[optB88-vdW//rev-vdW-DF2] reaction Ru(C6H6)(chd)(g) + 5 CH3CH2OH(g) → Ru(s) + 5 CH3CHO(g) + 6 C2H4(g), chd: 1,3-cyclohexadiene (remark: this method missed its lab check, putting depositions too far uphill): ΔE_rxn (electronic) = 4.36 eV, reaction free energy at 200 °C with each gas at 1 bar = -0.67 eV, reaction free energy at 300 °C with each gas at 1 bar = -1.56 eV, reaction free energy at 400 °C with each gas at 1 bar = -2.45 eV
[r²SCAN+rVV10//rev-vdW-DF2] reaction MoCl5(g) + 5 Zn(C2H5)2(g) → Mo(s) + 5 Zn(C2H5)Cl(g) + 5 C2H4(g) + 5/2 H2(g) (remark: this method missed its lab check, putting depositions too far uphill): ΔE_rxn (electronic) = 0.43 eV, reaction free energy at 200 °C with each gas at 1 bar = -4.48 eV, reaction free energy at 300 °C with each gas at 1 bar = -5.35 eV, reaction free energy at 400 °C with each gas at 1 bar = -6.22 eV